Relaxed structures from a DFT study of Mn on Si's site at the 90° Shockley partial in Si (Fd-3m)

They can include metastable forms and reference structures, such as a clean host or a free molecule. Learned potentials proposed many of the starting structures, and made any amorphous part.

The defect in the dipole's cell (MnSi575, charge -1, net moment 4 μB), relaxed in r2SCAN:
576
Lattice="18.8602 -18.9094 0.0129 21.0645 18.9094 -0.0214 0 0 15.3992" pbc="T T T"
Si 19.641 -16.151 0.02
Si 21.83 -15.351 0.02
Si 15.083 -12.983 0.012
Si 21.739 -12.994 0.015
Si 17.302 -12.196 0.015
Si 23.924 -12.167 0.013
Si 10.554 -9.855 0.012
Si 17.268 -9.83 0.012
Si 23.898 -9.827 0.01
Si 19.492 -9.05 0.012
Si 19.522 -6.689 0.013
Si 26.121 -6.711 0.001
Si 28.335 -5.955 0.019
Si 8.258 -5.885 0.01
Si 15.073 -5.891 0.006
Si 21.749 -5.903 0.011
Si 28.369 -3.619 0.028
Si 34.773 -3.609 0
Si 15.169 -3.526 0.005
Si 21.853 -3.542 0.011
Si 3.674 -2.76 0.022
Si 17.443 -2.753 0.007
Si 24.088 -2.757 0.005
Si 17.744 -0.404 0.016
Si 1.076 0.395 0.036
Si 19.984 0.397 0
Si 20.272 2.747 0.009
Si 34.035 2.738 0.005
Si 7.343 2.789 0.003
Si 13.749 2.894 0.019
Si 22.527 3.536 0.012
Si 15.958 3.607 0.01
Si 36.242 3.561 -0.006
Si 29.379 5.822 0.01
Si 16.019 5.943 0.013
Si 22.628 5.895 0.007
Si 18.23 6.712 0.007
Si 24.876 6.664 0.012
Si 31.622 6.658 -0.006
Si 24.898 9.034 0.006
Si 11.643 9.063 -0.005
Si 18.247 9.059 0.009
Si 13.844 9.839 0.031
Si 20.456 9.849 0.002
Si 27.133 9.822 0.016
Si 20.417 12.206 0.001
Si 27.102 12.199 0.003
Si 16.004 12.96 -0.002
Si 22.627 12.992 -0.002
Si 22.529 15.352 -0.003
Si 18.079 16.142 -0.004
Si 30.556 -2.812 0.132
Si 3.343 -0.4 0.085
Si 7.629 0.426 0.073
Si 29.395 3.427 0.057
Si 13.811 12.175 0.067
Si 13.35 0.613 0.265
Si 30.951 -0.513 0.533
Si 11.136 0.616 1.256
Si 33.184 -0.56 1.673
Si 11.719 -3.423 1.807
Si 10.582 2.867 1.762
Si 16.323 -16.142 1.941
Si 18.524 -15.346 1.945
Si 18.424 -12.989 1.939
Si 25.027 -12.962 1.925
Si 13.933 -12.208 1.937
Si 20.63 -12.203 1.938
Si 13.915 -9.83 1.929
Si 20.595 -9.848 1.935
Si 27.188 -9.821 1.91
Si 22.801 -9.054 1.937
Si 29.405 -9.094 1.931
Si 9.434 -9.042 1.942
Si 16.149 -9.042 1.94
Si 29.394 -6.774 1.94
Si 16.176 -6.671 1.942
Si 22.825 -6.709 1.935
Si 9.435 -6.638 1.93
Si 18.42 -5.899 1.939
Si 25.036 -5.937 1.929
Si 11.687 -5.822 1.87
Si 25.112 -3.596 1.931
Si 18.523 -3.537 1.943
Si 20.773 -2.75 1.934
Si 33.69 -2.842 1.928
Si 14.057 -2.699 1.91
Si 27.754 -0.569 1.907
Si 21.057 -0.4 1.916
Si 23.332 0.38 1.868
Si 37.689 0.405 1.92
Si 23.645 2.728 1.921
Si 4.077 2.759 1.935
Si 16.974 2.757 1.939
Si 19.202 3.546 1.936
Si 25.949 3.462 1.92
Si 32.818 3.498 1.918
Si 6.229 3.606 1.907
Si 12.716 3.73 1.923
Si 26.008 5.844 1.923
Si 19.303 5.901 1.931
Si 32.773 5.874 1.916
Si 12.738 6.037 1.933
Si 14.952 6.744 1.937
Si 21.529 6.693 1.93
Si 8.345 6.766 1.865
Si 28.274 9.015 1.937
Si 14.951 9.073 1.948
Si 21.558 9.054 1.929
Si 23.785 9.839 1.927
Si 17.15 9.855 1.932
Si 17.106 12.2 1.93
Si 23.754 12.205 1.925
Si 19.3 12.993 1.925
Si 25.977 13.004 1.927
Si 19.195 15.345 1.917
Si 21.384 16.143 1.917
Si 21.065 18.502 1.928
Si 31.57 -5.965 2.021
Si 4.829 -3.538 1.95
Si 27.321 -2.859 1.959
Si 7.053 -2.708 1.957
Si 14.532 -0.372 2.011
Si 4.476 0.411 2.003
Si 16.751 0.403 1.963
Si 30.592 2.656 1.96
Si 28.27 6.611 1.956
Si 31.515 -3.628 2.091
Si 6.79 -0.341 2.109
Mn 29.934 0.371 2.475
Si 11.235 -0.342 3.465
Si 34.199 0.349 3.674
Si 9.472 3.682 3.697
Si 26.091 -9.072 3.844
Si 12.78 -9.026 3.847
Si 12.793 -6.628 3.826
Si 10.657 -2.648 3.755
Si 24.331 -0.412 3.816
Si 36.527 -0.408 3.783
Si 26.58 0.302 3.754
Si 1.094 0.402 3.847
Si 33.994 2.723 3.826
Si 13.69 2.783 3.829
Si 22.54 3.532 3.843
Si 36.217 3.537 3.841
Si 22.64 5.897 3.847
Si 9.454 6.007 3.766
Si 31.616 6.637 3.85
Si 24.89 6.669 3.841
Si 24.916 9.048 3.845
Si 20.407 12.195 3.848
Si 27.146 12.245 3.846
Si 22.616 12.982 3.847
Si 22.511 15.34 3.841
Si 18.083 16.155 3.836
Si 19.648 -16.147 3.87
Si 21.834 -15.345 3.871
Si 15.072 -13.003 3.859
Si 21.736 -12.994 3.864
Si 17.294 -12.211 3.864
Si 23.929 -12.197 3.86
Si 10.55 -9.87 3.864
Si 23.891 -9.855 3.858
Si 17.266 -9.845 3.861
Si 19.49 -9.06 3.861
Si 19.522 -6.7 3.859
Si 26.093 -6.746 3.857
Si 28.309 -6.04 3.868
Si 15.055 -5.866 3.865
Si 21.745 -5.908 3.859
Si 8.321 -5.805 3.864
Si 28.319 -3.734 3.881
Si 21.849 -3.552 3.856
Si 34.784 -3.587 3.867
Si 15.128 -3.49 3.872
Si 8.308 -3.39 3.855
Si 3.648 -2.769 3.865
Si 24.074 -2.765 3.852
Si 17.422 -2.74 3.868
Si 3.328 -0.408 3.871
Si 17.728 -0.391 3.923
Si 13.433 0.426 3.903
Si 20.001 0.395 3.873
Si 27.046 2.641 3.857
Si 20.284 2.747 3.856
Si 7.298 2.891 3.858
Si 29.404 3.342 3.911
Si 15.907 3.556 3.859
Si 29.378 5.77 3.898
Si 15.996 5.909 3.86
Si 18.212 6.691 3.854
Si 11.646 6.773 3.854
Si 18.236 9.042 3.851
Si 11.639 9.092 3.862
Si 13.851 9.832 3.875
Si 20.446 9.838 3.852
Si 27.156 9.851 3.851
Si 13.825 12.159 3.902
Si 16.003 12.976 3.858
Si 30.428 -2.806 4.052
Si 7.704 0.601 4.125
Si 29.812 -0.585 4.706
Si 9.908 0.606 5.126
Si 27.628 -0.642 5.605
Si 10.45 2.85 5.63
Si 11.708 -3.433 5.741
Si 33.383 -0.426 5.723
Si 37.678 0.394 5.701
Si 8.36 6.745 5.717
Si 21.088 18.509 5.741
Si 16.305 -16.153 5.788
Si 18.511 -15.358 5.795
Si 18.416 -12.999 5.791
Si 25.026 -12.948 5.798
Si 13.943 -12.204 5.784
Si 20.624 -12.211 5.791
Si 20.587 -9.857 5.789
Si 13.917 -9.829 5.771
Si 27.196 -9.832 5.763
Si 22.793 -9.068 5.783
Si 29.402 -9.069 5.799
Si 9.431 -9.048 5.788
Si 16.152 -9.046 5.783
Si 16.181 -6.679 5.78
Si 22.81 -6.724 5.786
Si 29.399 -6.749 5.81
Si 9.432 -6.647 5.786
Si 25.017 -5.958 5.782
Si 31.598 -5.993 5.847
Si 18.425 -5.904 5.783
Si 11.68 -5.83 5.764
Si 4.813 -3.555 5.78
Si 25.068 -3.628 5.787
Si 18.532 -3.545 5.782
Si 27.27 -2.924 5.79
Si 20.781 -2.752 5.781
Si 33.69 -2.787 5.788
Si 7.023 -2.711 5.771
Si 14.017 -2.693 5.82
Si 21.074 -0.402 5.788
Si 4.316 0.405 5.821
Si 16.593 0.409 5.847
Si 23.317 0.393 5.76
Si 23.626 2.742 5.773
Si 4.081 2.77 5.783
Si 16.962 2.751 5.785
Si 19.199 3.539 5.777
Si 25.913 3.496 5.755
Si 32.859 3.509 5.786
Si 6.238 3.627 5.801
Si 12.663 3.583 5.756
Si 12.707 5.928 5.764
Si 19.301 5.898 5.777
Si 25.991 5.869 5.771
Si 32.787 5.882 5.772
Si 28.247 6.643 5.788
Si 14.918 6.702 5.784
Si 21.532 6.684 5.772
Si 14.934 9.043 5.796
Si 21.557 9.045 5.773
Si 28.264 9.034 5.78
Si 17.142 9.825 5.775
Si 23.785 9.826 5.77
Si 17.11 12.168 5.768
Si 23.749 12.193 5.768
Si 19.297 12.99 5.77
Si 25.97 12.989 5.768
Si 19.199 15.348 5.762
Si 21.391 16.145 5.765
Si 31.564 -3.669 5.89
Si 6.525 -0.376 5.883
Si 14.269 -0.333 5.948
Si 30.645 2.662 5.887
Si 31.214 0.361 6.262
Si 9.812 -0.374 7.312
Si 10.405 -2.681 7.598
Si 26.727 0.324 7.58
Si 34.504 0.365 7.608
Si 9.468 3.673 7.589
Si 9.446 5.995 7.643
Si 19.645 -16.151 7.718
Si 21.833 -15.35 7.72
Si 15.074 -12.997 7.714
Si 21.742 -12.993 7.715
Si 17.295 -12.202 7.717
Si 23.927 -12.164 7.714
Si 10.55 -9.866 7.715
Si 17.263 -9.837 7.713
Si 23.901 -9.823 7.711
Si 12.785 -9.051 7.697
Si 19.488 -9.053 7.713
Si 26.109 -9.041 7.689
Si 12.813 -6.666 7.675
Si 19.517 -6.693 7.714
Si 26.128 -6.702 7.704
Si 8.256 -5.884 7.709
Si 15.069 -5.894 7.706
Si 21.744 -5.905 7.711
Si 28.342 -5.936 7.729
Si 28.387 -3.592 7.739
Si 34.799 -3.63 7.686
Si 8.181 -3.511 7.699
Si 15.168 -3.528 7.705
Si 21.845 -3.545 7.714
Si 3.673 -2.761 7.718
Si 17.441 -2.754 7.706
Si 24.076 -2.759 7.707
Si 17.744 -0.404 7.714
Si 24.423 -0.413 7.656
Si 36.717 -0.409 7.666
Si 1.079 0.394 7.726
Si 19.986 0.397 7.694
Si 20.273 2.747 7.704
Si 27.027 2.683 7.671
Si 34.019 2.704 7.711
Si 7.343 2.788 7.702
Si 13.751 2.894 7.717
Si 29.339 3.428 7.734
Si 22.528 3.536 7.699
Si 36.227 3.547 7.705
Si 15.96 3.608 7.708
Si 29.363 5.824 7.715
Si 16.02 5.944 7.708
Si 22.627 5.896 7.702
Si 31.611 6.641 7.696
Si 11.65 6.737 7.685
Si 18.231 6.713 7.703
Si 24.876 6.662 7.699
Si 24.897 9.033 7.7
Si 11.647 9.058 7.694
Si 18.247 9.06 7.704
Si 13.85 9.827 7.726
Si 20.457 9.848 7.698
Si 27.132 9.821 7.707
Si 20.417 12.204 7.695
Si 27.101 12.198 7.698
Si 16.017 12.945 7.691
Si 22.627 12.99 7.694
Si 22.528 15.35 7.691
Si 18.097 16.136 7.691
Si 3.344 -0.401 7.779
Si 7.627 0.425 7.773
Si 13.824 12.159 7.758
Si 30.599 -2.843 7.858
Si 13.352 0.613 7.964
Si 31.16 -0.611 8.421
Si 11.138 0.615 8.954
Si 33.357 -0.606 9.395
Si 11.718 -3.423 9.506
Si 10.583 2.866 9.461
Si 16.331 -16.145 9.64
Si 18.53 -15.345 9.644
Si 18.428 -12.988 9.638
Si 25.028 -12.963 9.624
Si 13.899 -12.255 9.636
Si 20.634 -12.199 9.637
Si 13.894 -9.862 9.629
Si 20.6 -9.842 9.634
Si 27.189 -9.824 9.609
Si 16.133 -9.062 9.639
Si 29.407 -9.101 9.629
Si 9.431 -9.04 9.64
Si 22.807 -9.044 9.636
Si 29.401 -6.783 9.637
Si 16.166 -6.685 9.642
Si 22.834 -6.694 9.634
Si 9.434 -6.636 9.629
Si 18.412 -5.907 9.639
Si 25.049 -5.913 9.628
Si 11.686 -5.822 9.569
Si 25.135 -3.562 9.631
Si 4.826 -3.538 9.648
Si 18.514 -3.543 9.643
Si 33.748 -2.901 9.637
Si 20.764 -2.752 9.635
Si 14.056 -2.699 9.609
Si 21.039 -0.4 9.623
Si 27.597 -0.437 9.599
Si 23.306 0.388 9.579
Si 37.715 0.404 9.612
Si 23.627 2.737 9.622
Si 4.079 2.758 9.634
Si 16.976 2.759 9.638
Si 32.735 3.382 9.626
Si 19.206 3.546 9.634
Si 25.922 3.484 9.619
Si 6.23 3.604 9.606
Si 12.718 3.728 9.622
Si 32.723 5.799 9.618
Si 19.304 5.903 9.63
Si 25.994 5.861 9.623
Si 12.741 6.034 9.632
Si 14.955 6.74 9.636
Si 21.531 6.692 9.628
Si 8.345 6.763 9.564
Si 28.267 9.029 9.634
Si 14.956 9.067 9.647
Si 21.557 9.053 9.627
Si 17.154 9.849 9.631
Si 23.785 9.836 9.625
Si 17.114 12.193 9.63
Si 23.752 12.203 9.624
Si 19.307 12.988 9.624
Si 25.975 13.004 9.624
Si 19.204 15.339 9.616
Si 21.391 16.14 9.617
Si 21.082 18.501 9.625
Si 31.593 -6.013 9.722
Si 27.352 -2.795 9.662
Si 7.051 -2.708 9.656
Si 14.534 -0.371 9.711
Si 4.471 0.409 9.703
Si 16.753 0.404 9.663
Si 30.382 2.645 9.722
Si 28.254 6.631 9.652
Si 31.571 -3.69 9.785
Si 6.786 -0.342 9.808
Si 29.79 0.341 10.024
Si 11.235 -0.341 11.163
Si 34.286 0.344 11.386
Si 9.472 3.68 11.396
Si 26.091 -9.074 11.54
Si 12.778 -9.028 11.545
Si 12.792 -6.629 11.524
Si 10.656 -2.647 11.454
Si 24.298 -0.407 11.534
Si 36.582 -0.412 11.488
Si 26.52 0.36 11.5
Si 33.998 2.709 11.523
Si 13.692 2.783 11.529
Si 36.219 3.536 11.532
Si 9.454 6.004 11.465
Si 31.612 6.638 11.55
Si 24.913 9.051 11.549
Si 27.143 12.251 11.546
Si 22.617 12.98 11.548
Si 22.511 15.338 11.544
Si 18.103 16.146 11.542
Si 19.652 -16.148 11.568
Si 21.836 -15.345 11.57
Si 15.071 -13.007 11.556
Si 21.738 -12.994 11.562
Si 17.294 -12.211 11.56
Si 23.929 -12.197 11.558
Si 10.549 -9.868 11.56
Si 23.892 -9.855 11.556
Si 17.266 -9.846 11.559
Si 19.49 -9.06 11.559
Si 19.521 -6.7 11.558
Si 26.092 -6.747 11.552
Si 28.307 -6.047 11.556
Si 15.054 -5.867 11.564
Si 21.745 -5.905 11.557
Si 8.319 -5.803 11.563
Si 28.324 -3.741 11.566
Si 34.811 -3.612 11.589
Si 15.126 -3.49 11.571
Si 21.846 -3.55 11.554
Si 8.306 -3.388 11.554
Si 3.648 -2.77 11.566
Si 24.072 -2.761 11.551
Si 17.419 -2.74 11.569
Si 3.326 -0.409 11.575
Si 17.725 -0.39 11.627
Si 1.092 0.4 11.554
Si 13.433 0.426 11.602
Si 19.997 0.397 11.583
Si 20.283 2.749 11.56
Si 26.995 2.691 11.581
Si 7.298 2.889 11.557
Si 22.539 3.535 11.554
Si 15.909 3.556 11.559
Si 29.358 5.828 11.607
Si 15.997 5.909 11.562
Si 22.637 5.899 11.552
Si 18.214 6.69 11.555
Si 24.886 6.671 11.551
Si 11.647 6.768 11.553
Si 18.237 9.042 11.555
Si 11.642 9.086 11.559
Si 13.858 9.816 11.579
Si 20.447 9.837 11.554
Si 27.151 9.859 11.553
Si 13.839 12.139 11.612
Si 20.408 12.194 11.552
Si 16.017 12.957 11.567
Si 30.458 -2.877 11.715
Si 29.329 3.432 11.665
Si 7.702 0.599 11.825
Si 29.888 -0.627 12.205
Si 9.907 0.606 12.825
Si 27.697 -0.626 13.251
Si 10.449 2.849 13.33
Si 11.708 -3.431 13.439
Si 33.423 -0.419 13.404
Si 37.678 0.395 13.427
Si 8.359 6.743 13.415
Si 16.309 -16.151 13.482
Si 18.515 -15.356 13.489
Si 18.419 -12.997 13.488
Si 25.025 -12.949 13.497
Si 13.948 -12.198 13.48
Si 20.626 -12.209 13.488
Si 20.59 -9.853 13.486
Si 13.92 -9.824 13.468
Si 27.196 -9.834 13.46
Si 22.797 -9.063 13.481
Si 29.402 -9.074 13.493
Si 9.431 -9.042 13.486
Si 16.155 -9.043 13.481
Si 29.397 -6.754 13.5
Si 16.183 -6.676 13.478
Si 22.815 -6.717 13.483
Si 9.433 -6.643 13.484
Si 31.597 -5.997 13.542
Si 18.427 -5.903 13.482
Si 25.025 -5.949 13.477
Si 11.68 -5.828 13.462
Si 4.813 -3.555 13.482
Si 25.083 -3.614 13.479
Si 18.532 -3.544 13.481
Si 27.292 -2.911 13.471
Si 20.782 -2.751 13.482
Si 33.685 -2.786 13.483
Si 7.023 -2.711 13.472
Si 14.016 -2.693 13.519
Si 21.076 -0.401 13.498
Si 4.314 0.404 13.524
Si 16.59 0.41 13.549
Si 23.321 0.394 13.49
Si 23.623 2.744 13.489
Si 4.081 2.769 13.484
Si 16.961 2.752 13.487
Si 19.198 3.54 13.481
Si 25.909 3.502 13.506
Si 32.869 3.52 13.474
Si 6.238 3.626 13.501
Si 12.663 3.583 13.456
Si 12.707 5.928 13.465
Si 19.301 5.899 13.48
Si 25.989 5.875 13.487
Si 32.793 5.892 13.469
Si 14.918 6.7 13.488
Si 21.531 6.685 13.478
Si 28.239 6.665 13.508
Si 14.935 9.041 13.505
Si 21.557 9.046 13.477
Si 28.26 9.049 13.484
Si 17.142 9.823 13.483
Si 23.784 9.827 13.476
Si 17.111 12.166 13.484
Si 23.748 12.194 13.471
Si 19.298 12.99 13.476
Si 25.97 12.989 13.472
Si 19.201 15.348 13.475
Si 21.393 16.144 13.472
Si 21.087 18.508 13.455
Si 31.557 -3.674 13.598
Si 6.524 -0.376 13.585
Si 14.267 -0.332 13.648
Si 30.645 2.697 13.559
Si 31.243 0.389 13.778
Si 9.813 -0.374 15.011
Si 10.406 -2.682 15.298
Si 26.835 0.281 15.309
Si 34.45 0.384 15.337
Si 9.468 3.674 15.289
Si 9.445 5.997 15.343
Si 12.791 -9.043 15.395
Si 26.105 -9.047 15.386
Si 12.816 -6.66 15.373
Si 8.182 -3.512 15.399
Si 24.487 -0.417 15.355
Si 36.674 -0.405 15.382
Si 27.082 2.655 15.388
Si 11.649 6.74 15.385
